ωB97X-D3(BJ) gives the WF<sub>6</sub>···Si(NH<sub>2</sub>)<sub>4</sub> reactant complex leading to W(NHSi(NH<sub>2</sub>)<sub>3</sub>)F<sub>5</sub> and HF in the gas phase (singlet; second reactant: a molecular model of an amino group; surface modeled: silicon nitride) a W-F bond length (bond that breaks during the reaction) of 1.88 angstrom, a Mayer bond index of the W-F bond that the reaction cleaves of 0.99, a H-N bond length (bond that breaks during the reaction) of 1.02 angstrom, a Mayer bond index of the H-N bond that the reaction cleaves of 0.92, a distance between the W and N atoms that become bonded in the reaction of 2.25 angstrom and a Mayer bond order of the W–N bond formed in the reaction of 0.59.

ωB97X-D3(BJ) gives gaseous WF5Cl (name: chloropentafluorotungsten) a r(W-F) (center to ligand) of 1.836 angstrom, a W–Cl distance of 2.257 angstrom, a narrowest Cl–W–F angle of 91 degrees, a largest Cl–W–F bond angle of 180 degrees, a smallest fluorine–tungsten–fluorine angle of 89 degrees and a maximum F-W-F angle of 178 degrees.

ωB97X-V predicts that the complex of WH(O)F<sub>3</sub> with AlH<sub>2</sub>F formed when WOF<sub>4</sub> and AlH<sub>3</sub> exchange ligands in the gas phase (spin singlet) has a W-F bond length (bond that breaks during the reaction) of 2.23 angstrom, a Mayer bond index of the W-F bond that the reaction cleaves of 0.27, an Al-H bond length (bond that breaks during the reaction) of 4.19 angstrom, a Mayer bond index of the Al-H bond that the reaction cleaves of 0.00, a distance between the W and H atoms that become bonded in the reaction of 1.70 angstrom and a Mayer bond order of the W–H bond formed in the reaction of 0.97.

ωB97X-D3(BJ) predicts that gaseous WF4⁺ (doublet, cation of: tungsten tetrafluoride) has a r(W-F) (center to ligand) of 1.792 angstrom, a smallest fluorine–tungsten–fluorine angle of 101 degrees and a maximum F-W-F angle of 129 degrees.

ωB97X-D3(BJ) gives the gas-phase ligand exchange WF6 + BH3 → WHF5 + BH2F a reacting W-F bond length in reactant 1 of 1.84 angstrom, a first-reactant Mayer bond order for the W–F bond that undergoes reaction of 1.09, a Hirshfeld charge of W in the first reactant of 0.99 e, a R_B–H (reacting bond in reactant 2) of 1.20 angstrom, a B–H Mayer bond order in the second reactant (reacting bond) of 0.98 and a q(B) (Hirshfeld, second reactant) of 0.18 e.

ωB97X-D3(BJ) gives the reaction of WF<sub>6</sub> with CH<sub>3</sub>OH to form W(CH<sub>3</sub>O)F<sub>5</sub> and HF in the gas phase a reacting W-F bond length in reactant 1 of 1.84 angstrom, a first-reactant Mayer bond order for the W–F bond that undergoes reaction of 1.09, a Hirshfeld charge of W in the first reactant of 0.99 e, a R_H–O (reacting bond in reactant 2) of 0.96 angstrom and a H–O Mayer bond order in the second reactant (reacting bond) of 0.98.

ωB97X-D3(BJ) gives the abstraction WOF<sub>4</sub>(g) + H(g) → WOF<sub>3</sub>(g) + HF(g) a reacting W-F bond length in reactant 1 of 1.85 angstrom, a first-reactant Mayer bond order for the W–F bond that undergoes reaction of 1.02 and a Hirshfeld charge of W in the first reactant of 1.01 e.

ωB97X-D3(BJ) gives gaseous WF2Cl2⁻ (doublet, anion of: dichlorodifluorotungsten) a r(W-F) (center to ligand) of 1.858 angstrom, a r(W-Cl) (center to ligand) of 2.358 angstrom, an angle subtended at W by two Cl atoms of 180 degrees, a bond angle ∠(Cl–W–F) of 90 degrees and an angle subtended at W by two F atoms of 180 degrees.

ωB97X-D3(BJ) predicts that gaseous WFCl3⁺ (doublet, cation of: trichlorofluorotungsten) has a W–F distance of 1.802 angstrom, a r(W-Cl) (center to ligand) of 2.174 angstrom, a smallest chlorine–tungsten–chlorine angle of 106 degrees, a maximum Cl-W-Cl angle of 111 degrees, a narrowest Cl–W–F angle of 106 degrees and a largest Cl–W–F bond angle of 123 degrees.

ωB97X-D3(BJ) predicts that the gas-phase transition state [WF<sub>6</sub>···Si(OH)(OSiH<sub>3</sub>)<sub>3</sub>]‡ leading to W(OSi(OSiH<sub>3</sub>)<sub>3</sub>)F<sub>5</sub> + HF (singlet path; second reactant: a molecular model of a lone silanol; surface modeled: silica) has a W···F separation in the bond undergoing cleavage of 2.21 angstrom, a Mayer bond order of the breaking W–F bond of 0.47, a H···O separation in the bond undergoing cleavage of 1.28 angstrom, a Mayer bond order of the breaking H–O bond of 0.33, a forming W–O bond length of 2.00 angstrom and a W–O Mayer bond order (forming bond) of 0.81.

ωB97X-D3(BJ) gives gaseous WF2⁺ (quartet, cation of: tungsten difluoride) a r(W-F) (center to ligand) of 1.792 angstrom and an angle subtended at W by two F atoms of 155 degrees.

PBE0-D3(BJ) gives gaseous WF a distance from the central W to the ligand F atom of 1.885 angstrom, a q<sub>IAO</sub> of the central W of 0.56 e and a central-atom W charge from Bader charge analysis of 0.69 e.

ωB97X-D3(BJ) predicts that the abstraction WF<sub>6</sub>(g) + H(g) → WF<sub>5</sub>(g) + HF(g) has a reacting W-F bond length in reactant 1 of 1.84 angstrom, a first-reactant Mayer bond order for the W–F bond that undergoes reaction of 1.09 and a Hirshfeld charge of W in the first reactant of 0.99 e.

ωB97X-V gives the gas-phase insertion TS for WF<sub>6</sub> + SiF<sub>2</sub> → W(SiF<sub>3</sub>)F<sub>5</sub> (along the singlet reaction coordinate) a W···F separation in the bond undergoing cleavage of 1.94 angstrom, a Mayer bond order of the breaking W–F bond of 0.76, a forming W–Si bond length of 3.12 angstrom, a W–Si Mayer bond order (forming bond) of 0.34, a forming Si–F bond length of 2.23 angstrom and a Si–F Mayer bond order (forming bond) of 0.21.